* MoCp adsorbed on Mo(111): rev-vdW-DF2 net atoms-in-molecules (AIM) charge of the adsorbate -0.09 e, Δφ on adsorption at 1.2 nm² per adsorbate -0.31 eV, highest-frequency harmonic mode of the adsorbate 3150 cm-1
* SiMe3(OMe) adsorbed on Ru(0001), with a full layer of H in fcc hollows, coverage 0.99 per nm², intact: r2SCAN+rVV10 net QTAIM charge of the adsorbate -0.02 e, Δφ upon adsorption -0.41 eV
* atomic N adsorbed on Ir(111), with a quarter layer of O in fcc hollows (2×2), coverage 0.98 per nm²: r2SCAN+rVV10 net QTAIM charge of the adsorbate -0.72 e, Δφ upon adsorption 0.15 eV, modulus of the adsorbate's Hirshfeld-projected spin magnetic moment 0.00 μ_B
* CCHCHCHCCHCHC adsorbed on O-precovered Rh(111) with 6.0 O atoms per nm², surface cell area 1.01 nm²: rev-vdW-DF2 (remark: the layer rearranges into a higher form than its reference, and a lower one may exist) net atoms-in-molecules (AIM) charge of the adsorbate -0.61 e, work function shift upon adsorption -1.22 eV, highest-frequency harmonic mode of the adsorbate 3078 cm-1
* hexafluorobutadiene adsorbed on amorphous Al2O3 with 7.2 F per nm², adsorbed as the whole molecule, 0.90 per square nanometre: r2SCAN+rVV10 (remark: one small patch, and a learned potential made the glass; the surface is metastable, as it has a lower form) net QTAIM charge of the adsorbate -0.01 e, VL shift upon adsorption -0.63 eV
* SiHBr adsorbed on Si-terminated tetragonal WSi2(112): rev-vdW-DF2 (remark: the surface itself rearranges) net atoms-in-molecules (AIM) charge of the adsorbate 0.03 e, Δφ on adsorption at 1.24 nm² per adsorbate 0.18 eV, highest-frequency harmonic mode of the adsorbate 2119 cm-1
* SeEt2 adsorbed on bare Cu(111), adsorbed as the whole molecule, 1.14 per square nanometre: r2SCAN+rVV10 net QTAIM charge of the adsorbate 0.11 e, Δφ upon adsorption -1.32 eV
* Al(CH3CH(CH2)CH3)F adsorbed on Al/Ni-terminated NiAl(110): rev-vdW-DF2 net atoms-in-molecules (AIM) charge of the adsorbate 0.25 e, Δφ on adsorption at 0.94 nm² per adsorbate -0.28 eV, highest-frequency harmonic mode of the adsorbate 3000 cm-1
* adsorbed OH on CoSi(100) (mixed Co/Si termination, 15.4 Si/nm² preadsorbed), surface cell area 1.17 nm²: rev-vdW-DF2 (remark: the surface itself rearranges) net atoms-in-molecules (AIM) charge of the adsorbate -0.81 e, work function shift upon adsorption -0.14 eV, highest-frequency harmonic mode of the adsorbate 3696 cm-1
* Co(cyclo[CCHCHCHCH]) adsorbed on Si-terminated CoSi2(111): rev-vdW-DF2 net atoms-in-molecules (AIM) charge of the adsorbate -0.58 e, Δφ on adsorption at 1.12 nm² per adsorbate -0.86 eV, highest-frequency harmonic mode of the adsorbate 3144 cm-1
* Ti(cyclo[CCHCHCHCH])Cl3 adsorbed on N/Ti-terminated TiN(100): rev-vdW-DF2 net atoms-in-molecules (AIM) charge of the adsorbate -1.22 e, Δφ on adsorption at 1.07 nm² per adsorbate 1.32 eV, highest-frequency harmonic mode of the adsorbate 3113 cm-1
* Si(100)-(2×1) with one H on each dimer atom and adsorbed AsH3, adsorbed as the whole molecule, 0.85 per square nanometre: r2SCAN+rVV10 net QTAIM charge of the adsorbate 0.00 e, VL shift upon adsorption 0.00 eV
* trimethyl(pyrrolidino)silane adsorbed on α-cristobalite SiO2(101) with 2.4 OSiMe3 and 2.4 OH per nm², adsorbed as the whole molecule, 0.61 per square nanometre: r2SCAN+rVV10 (remark: distant slab atoms move, so it may depend on the cell's size; one of several forms of this termination) net QTAIM charge of the adsorbate 0.00 e, VL shift upon adsorption 0.13 eV
* SiF4/OH:4H-SiC(0001), with each top-layer Si bonded to a single OH, adsorbed as the whole molecule, 1.02 per square nanometre: r2SCAN+rVV10 (remark: an idealized termination) net QTAIM charge of the adsorbate -0.01 e, VL shift upon adsorption 0.05 eV
* CH2 adsorbed on Si-terminated IrSi(011) (axes b < a < c): rev-vdW-DF2 net atoms-in-molecules (AIM) charge of the adsorbate -0.79 e, Δφ on adsorption at 1.57 nm² per adsorbate -0.06 eV, highest-frequency harmonic mode of the adsorbate 3079 cm-1
* CH3N(C)CH3 adsorbed on RhAl(110) exposing both Al and Rh atoms: rev-vdW-DF2 net atoms-in-molecules (AIM) charge of the adsorbate -0.17 e, Δφ on adsorption at 1.01 nm² per adsorbate -1.13 eV, highest-frequency harmonic mode of the adsorbate 3047 cm-1
* SiH3(NMe2) adsorbed on bare Cu2O(111), coverage 0.81 per nm², intact: r2SCAN+rVV10 (remark: at best metastable, as a reacted form is lower in r2SCAN+rVV10) net QTAIM charge of the adsorbate 0.12 e, VL shift upon adsorption -0.89 eV
* CHNH2 on the (110) surface of tungsten: rev-vdW-DF2 net atoms-in-molecules (AIM) charge of the adsorbate -0.72 e, Δφ on adsorption at 1.14 nm² per adsorbate -0.65 eV, highest-frequency harmonic mode of the adsorbate 3419 cm-1
* Mo(HN(CH3)2)(N(CH3)2)3(NH2) adsorbed on Mo/N-terminated β-Mo2N(001): rev-vdW-DF2 net atoms-in-molecules (AIM) charge of the adsorbate -0.93 e, Δφ on adsorption at 1.62 nm² per adsorbate -1.46 eV, highest-frequency harmonic mode of the adsorbate 3417 cm-1
* N2H4 on suspended monolayer hexagonal BN, adsorbed as the whole molecule, 0.74 per square nanometre: r2SCAN+rVV10 net QTAIM charge of the adsorbate 0.00 e, VL shift upon adsorption -0.05 eV
* HCOOH adsorbed on hydroxylated monoclinic HfO2(-111), with 2.3 terminal OH, 2.3 bridging OH and 2.3 H2O per nm², coverage 0.76 per nm², intact: r2SCAN+rVV10 (remark: at best metastable, as a reacted form is lower in r2SCAN+rVV10) net QTAIM charge of the adsorbate -0.05 e, VL shift upon adsorption -0.21 eV
* SiH3N(CH3)2 adsorbed on Si-terminated tetragonal MoSi2(112) precovered with 12.1 O per nm², 1.24 nm² cell: rev-vdW-DF2 (remark: the surface itself rearranges; the layer has a lower arrangement that the search missed; may include a further rebuilding of the surface) net atoms-in-molecules (AIM) charge of the adsorbate 0.09 e, work function shift upon adsorption -1.19 eV, highest-frequency harmonic mode of the adsorbate 3071 cm-1
* ZrCp(NMe2)3 adsorbed on bare Ge(100), with buckled dimers (p(2×2)), coverage 0.78 per nm², intact: r2SCAN+rVV10 net QTAIM charge of the adsorbate 0.18 e, VL shift upon adsorption -1.95 eV
* NH3 adsorbed on monolayer MoS2 (freestanding), adsorbed as the whole molecule, 0.72 per square nanometre: r2SCAN+rVV10 net QTAIM charge of the adsorbate 0.03 e, VL shift upon adsorption -0.46 eV
* SiMe4 adsorbed on hydroxylated bixbyite Y2O3(111), with 3.1 bridging OH per nm², coverage 0.52 per nm², intact: r2SCAN+rVV10 net QTAIM charge of the adsorbate -0.04 e, VL shift upon adsorption -0.04 eV
* CHCHCHCHCHCH adsorbed on Ni(111): rev-vdW-DF2 net atoms-in-molecules (AIM) charge of the adsorbate -0.81 e, Δφ on adsorption at 0.85 nm² per adsorbate -1.14 eV, highest-frequency harmonic mode of the adsorbate 3018 cm-1